DFT results

amorphous SiO2 with 4.1 OH/nm², band of the bend of OH bonded to Si (mixed with the Si-O stretch of OH bonded to Si; motion of the slab's own bonds; the 3rd highest in wavenumber of 3 such; one mode per cell) at the reacting site before the step O-H* + Si(nPr)(OMe)3 → O-Si(nPr)(OMe)2* + MeOH, 1.5 nm² supercell
functional: r2SCAN+rVV10
remark: one small patch, and a learned potential made the glass; less sure, as it couples to atoms that were held
fraction of the band's vibrational character from the assigned motion: 62 %

hydroxylated α-Al2O3(0001) slab bearing 15.3 bridging OH per square nanometer of surface, band of the bend of OH bonded to two Al (mixed with the bend of OH bonded to two Al and Hf; the lower in wavenumber of 2 such; 3 modes per cell) at the reacting site after the step O-H* + HfI4 → O-HfI3* + HI, 1.4 nm² supercell
functional: r2SCAN+rVV10
remark: the product may have lower forms
fraction of the band's vibrational character from the assigned motion: 71 %

H–Ge(100)(2×1) with one Ge–H bond per dimer atom, band of the rock of CH3 bonded to N (mixed with the N-C stretch of CH2 bonded to C and N; the higher in wavenumber of 2 such; 3 modes per cell) at the reacting site after the step Ge-H* + Hf(NEtMe)4 → Ge-Hf(NEtMe)3* + HNEtMe, 1.3 nm² supercell
functional: r2SCAN+rVV10
remark: the product may have lower forms
fraction of the band's vibrational character from the assigned motion: 31 %

AlN(10-10) with 1 ML NH2 atop surface Al and 1 ML H atop surface N (one per site), band of the twist of NH2 bonded to Al and Hf (mixed with the bend of NH bonded to three Al; wag of NH2 bonded to Al and Hf; one mode per cell) at the reacting site after the step N-H* + HfCl4 → N-HfCl3* + HCl, 0.9 nm² supercell
functional: r2SCAN+rVV10
remark: noisy force constants; the product may have lower forms
fraction of the band's vibrational character from the assigned motion: 38 %

bare Ru(0001), band of the rock of CH3 bonded to N (mixed with the antisymmetric N-C stretch of CH3 bonded to N; the 2nd highest in wavenumber of 4 such; 13 modes per cell) at the reacting site after the step Hf(NMe2)4 → Hf(NMe2)3* + NMe2*, 1.0 nm² cell
functional: r2SCAN+rVV10
remark: the product may have lower forms
fraction of the band's vibrational character from the assigned motion: 74 %

hydroxylated (-111)-oriented monoclinic HfO2 surface with 2.3 × 10¹⁴ terminal and 2.3 × 10¹⁴ bridging OH per cm², band of the rock of CH3 bonded to C (mixed with the twist of CH2 bonded to C and Zn; wag of CH2 bonded to C and Zn; the lower in wavenumber of 2 such; 2 modes per cell) at the reacting site after the step O-H* + ZnEt2 → O-ZnEt* + C2H6, 1.3 nm² supercell
functional: r2SCAN+rVV10
remark: the product may have lower forms
fraction of the band's vibrational character from the assigned motion: 54 %

NH2/NH-terminated β-Si3N4(0001) (6.0 NH2 nm⁻², 6.0 NH nm⁻²), band of the Mo-N stretch of NH2 bonded to Mo (one mode per cell) at the reacting site after the step N-MoF5* + NH3 → N-MoF4(NH2)* + HF (earlier: MoF6 binds at N-H and loses F as HF; one surface proton had also moved), 1.5 nm² supercell
functional: r2SCAN+rVV10
remark: the product may have lower forms; less sure, as it couples to atoms that were held
fraction of the band's vibrational character from the assigned motion: 63 %

Si(001)-(2×1) surface terminated with hydrogen except at the reaction site, band of the Si-Ge stretch of GeH3 bonded to Si (mixed with the motion of the slab's own bonds; 2 modes per cell) at the reacting site after the step Ge2H6(g) → GeH3* + GeH3* (at the two atoms of one dimer (bare Si and bare Si)), 2.4 nm² supercell
functional: r2SCAN+rVV10
remark: the product may have lower forms; less sure, as it couples to atoms that were held
fraction of the band's vibrational character from the assigned motion: 53 %